DFT results

1. Ti2CoAl2 (I4mm), neutral Ti-on-Co antisite, 25-atom cell: r²SCAN electronic density of states near the Fermi level (within about 0.4 eV) 0.803 states/eV per atom
2. Ge6SnSe8, sheet: PBEsol CBM depth below vacuum 4.76 eV